First-principles data

SiH2OC(CH3)(CHC(CH3)(O)) adsorbed on Rh(100) by RPBE//rev-vdW-DF2 (remark: the same calculation in rev-vdW-DF2 missed its lab check; some starts fell apart, so it may be short-lived) -> formation energy (against CH4(g), H2O(g), SiH4(g) and H2(g)) 5.11 eV
CHOH* on O-precovered Ru(0001), 9.8 O nm⁻², A = 1.02 nm² by rev-vdW-DF2 (remark: this method missed its lab check on clean surfaces) -> formation energy (against CH4(g), H2O(g) and H2(g)) 1.32 eV
CHCHCCHO on Ir(100) by RPBE//rev-vdW-DF2 (remark: the same calculation in rev-vdW-DF2 missed its lab check) -> formation energy (against CH4(g), H2O(g) and H2(g)) 4.93 eV